Crystal, Symmetry, System, Functional, Remark, Result
Sc-Pt-Ni-Al compound Sc4PtNi2Al, No. 166, -, DFT-PBEsol, -, density of states within about 0.2 eV of the Fermi level 0.697 states/eV per atom; shear modulus (Hill average) 39.17 GPa; Young's modulus (Hill average) 105.3 GPa; elastic constant C11 172.1 GPa; elastic constant C12 93.71 GPa; elastic constant C13 79.04 GPa
Ag1 Hg1 Li1 Se4 Si1, No. 7, -, DFT-r2SCAN, -, calculated smallest direct gap 1.165 eV
As1 Ba1 F1 Te2, No. 12, -, rVV10, -, volume 30.1 Å³ per atom
CeSn, I41/amd, -, WC, -, net magnetic moment 0.28 μB per atom
RbRhS2 (rubidium rhodium sulfide), No. 160, same cell size and shape as CsRhS2, HSEsol+SOC, -, calculated smallest direct gap 2.341 eV
La-Ag-Cd-Ga compound La4Ag2CdGa, No. 166, -, DFT-r2SCAN, -, density of states within about 0.2 eV of the Fermi level 1.112 states/eV per atom
CaPt2As (calcium platinum arsenide), No. 122, -, PET-OMat-S (machine-learned potential), without LO-TO splitting, highest zone-center phonon frequency 321 cm⁻¹
Al2 As1 Ga4 N3 P2, No. 146, ε_biax = +0.8% in the (0001) plane, DFT-HSE06, -, density of states within about 0.4 eV of the Fermi level 0.045 states/eV per atom
C26H16O2, No. 13, -, r2SCAN+D4, -, formation energy -0.09 eV per atom
MnPtNi2N, P4/mmm, spins 120° spiral, WC, -, net magnetic moment 0.00 μB per atom
Hg3STe2, P1, -, r2SCAN+D4, -, calculated band gap 1.43 eV
FeCo3Pd3, Cm, -, DFT-HSE06, -, net magnetic moment 1.47 μB per atom
V-Pt compound V2Pt3, No. 71, -, PET-OMAD-S (machine-learned potential), -, volume 14.0 Å³ per atom
Pt-Ni-Sn compound Pt4Ni3Sn, No. 139, FM ordering, DFT-HSE06, doubtful: it includes the strain energy of another functional's geometry, formation energy -0.42 eV per atom
CdSn3Se4, R-3m, R3m order with 12% unlike pairs, MACE-MPA-0 (machine-learned potential), -, formation energy -0.45 eV per atom
Sb2 Se1 Y3, No. 71, -, DFT-r2SCAN, -, density 5.834 g/cm³; mean distance to the nearest neighbour 3.016 Å; lattice constant a 4.288 Å; lattice constant b 6.084 Å; lattice constant c 12.86 Å; mean distance from the Y site to its 6 nearest neighbours 3.035 Å
K2ScTlI6 (potassium scandium thallium iodide), No. 146, -, DFT-PBEsol, -, volume 42.9 Å³ per atom
MgInH5 (magnesium indium hydride), No. 71, -, SevenNet-l3i5 (machine-learned potential), -, lowest optical phonon at the zone centre (negative if imaginary) -217.0 cm⁻¹
Mn-Fe-Co-Ni compound Mn3Fe3Co2Ni2, No. 99, -, BEEF-vdW, doubtful, formation energy 0.04 eV per atom
Sc2PtPdGa2, P-6m2, -, DFT-HSE06, -, calculated band gap 0.00 eV
Cu-Ag compound Cu3Ag, No. 139, -, mBEEF, -, formation energy 0.09 eV per atom
USnO4 (uranium tin oxide), No. 141, -, DFT-PBEsol, doubtful: the gap is so narrow that the bands may be inverted, mean electron effective mass 6.66 electron masses
LaPtSbO6, P312, -0.8% biaxial strain in the (10-10) plane, DFT-r2SCAN, -, volume 13.8 Å³ per atom
In1 Mg2 O6 Sb1, No. 146, +1% [0001] uniaxial strain, HSE06+BSE, -, reflectance at 589 nm 11.19 %; refractive index at 589 nm 2.005